First-principles data

Compound & Symmetry & Case & Theory & Remark & Result \\
\hline
AlFeSb$_{6}$ & C2/m & - & r2SCAN+rVV10 & - & Bader partial charge averaged over Fe sites 0.03 e; Bader partial charge averaged over Al sites 1.67 e; Bader partial charge averaged over Sb sites -0.28 e \\
SnIrZr & P-62m & - & DFT-r2SCAN & - & average interband contribution to Im(ε) in the 800–2500 nm range 14 \\
CdK$_{6}$O$_{4}$ & P6$_{3}$mc & - & DFT-r2SCAN & - & K$_{0}$ 39 GPa \\
Cu8Ga & I4/mmm & - & DFT-r2SCAN & - & copper 3d occupation number per atom 9.8; copper 3d band centre (filled states only, Fermi level at zero) -3.18 eV; gallium 4s occupation number per atom 1.4; gallium 4s band centre (filled states only, Fermi level at zero) -7.20 eV; gallium 4p occupation number per atom 2.9; gallium 4p band centre (filled states only, Fermi level at zero) -4.24 eV \\
CH$_{2}$N$_{6}$O$_{2}$ & P-1 & - & r2SCAN+rVV10 & - & shear modulus μ 7.5 GPa; E 19.4 GPa; transverse contraction ratio 0.29; mass per unit volume 1.83 g/cc; bulk modulus 14.9 GPa; universal anisotropy index A^U 2.7 \\
Rh$_{3}$CuCa$_{2}$O$_{8}$ & Cm & - & DFT-r2SCAN & - & K$_{0}$ 126 GPa \\
LaY5N6 & C2/m & - & r2SCAN + spin-orbit coupling & - & r2SCAN band gap with spin-orbit coupling 0.58 eV \\
PtAgCsBr$_{6}$ & P312 & - & r2SCAN+rVV10 & - & E$_{f}$ -0.7 eV/atom \\
YbMnO3 & P63cm & - & r2SCAN+U & - & μ$_{0M}$ 0.45 T \\
trigonal tetrasodium uranyl tricarbonate & - & - & DFT-r2SCAN & - & V$_{zz}$(U) 93.6 ×10²¹ V/m²; η$_{Q}$(U) 0.00; V$_{zz}$(C) 3.94 ×10²¹ V/m²; η$_{Q}$(C) 0.35 \\
Hf$_{6}$O & R-3 & - & DFT-r2SCAN & metallic, and in good metals electrons carry most of the heat & bulk modulus divided by modulus of rigidity 1.73; longitudinal wave velocity 4.24 km/s; shear sound velocity 2.42 km/s; mean sound velocity v$_{m}$ 2.69 km/s; Debye temperature T$_{D}$ 298 K; minimum lattice thermal conductivity 0.70 W m⁻¹ K⁻¹ \\
Fe$_{2}$La$_{2}$I & P6$_{3}$/mmc & - & r2SCAN+rVV10 & - & 5d-projected local density of states at the Fermi level per eV per lanthanum atom 0.35; 4f-projected local density of states at the Fermi level per eV per lanthanum atom 0.030; 3d-projected local density of states at the Fermi level per eV per iron atom 0.38; 5p-projected local density of states at the Fermi level per eV per iodine atom 0.013 \\
PtNi$_{2}$Ag$_{2}$O$_{6}$ & C2/m & - & DFT-HSE06 & - & calculated single-spin-channel band gap 3.28 eV \\
Zn$_{2}$Ca$_{2}$Sr & Cmmm & - & DFT-r2SCAN & - & V$_{zz}$(Sr) -2.32 ×10²¹ V/m²; η$_{Q}$(Sr) 0.41; absolute value of the nuclear quadrupole coupling constant of strontium 17.1 MHz; highest-frequency Sr NQR line 2.81 MHz; V$_{zz}$(Ca) 1.38 ×10²¹ V/m²; η$_{Q}$(Ca) 0.08 \\
AlCr$_{5}$V$_{4}$ & P4/mmm & - & DFT-r2SCAN & - & lightness (L*) 77; a* -2; CIELAB b* -4; C*$_{ab}$ 4 \\
Zr2Ru12Si7 & P-6 & 99Ru Mössbauer spectrum & DFT-r2SCAN & - & average isomer shift relative to Ru metal -0.26 mm/s \\
C6H18I4N2Pb & P21/c & - & r2SCAN+rVV10 & - & electron m* (∥ b) 0.30 m₀; electron effective mass m$_{e}$* along the c direction 0.32 m₀ \\
La3Rh2PdIn3 & P-62m & - & DFT-r2SCAN & - & E$_{f}$ -0.8 eV/atom \\
C$_{12}$H$_{10}$CuIN$_{4}$ & P-1 & - & r2SCAN+rVV10 & - & average Bader volume of Cu 16.9 Å^3; average Bader volume of C 10.1 Å^3; average Bader volume of N 12.1 Å^3; average Bader volume of H 6.1 Å^3; average Bader volume of I 54.5 Å^3 \\
Mg2BN2Br & C2/c & - & DFT-r2SCAN & - & band gap pressure coefficient 55.4 meV/GPa; calculated bandgap volume deformation potential α$_{V}$ -3.88 eV; calculated volume deformation potential of the minimum direct band gap -4.05 eV; bulk modulus 70.0 GPa \\
PdCoRb$_{2}$Cl$_{6}$ & R-3m & - & r2SCAN+U & - & E$_{f}$ -1.4 eV/atom \\
PdTiSi & P2$_{1}$/m & - & DFT-r2SCAN & - & calculated E$_{gap}$ 0.0 eV \\
Ti$_{2}$NiO$_{5}$ & C2/c & - & r2SCAN+U & - & nickel 3d occupation number per atom 8.2; occupied Ni 3d band centre relative to the VBM -2.45 eV; titanium 3d occupation number per atom 1.9; occupied Ti 3d band centre relative to the VBM -3.62 eV; oxygen 2p occupation number per atom 5.0; occupied O 2p band centre relative to the VBM -2.92 eV \\
orthorhombic NbEuO$_{3}$ & - & - & DFT-r2SCAN & - & absorption cross section per particle volume (C$_{abs}$/V) for a small sphere immersed in water, 400 to 700 nm 27 μm²/μm³; absorption cross section per particle volume (C$_{abs}$/V) for a small sphere immersed in water, 700 to 1350 nm 24 μm²/μm³ \\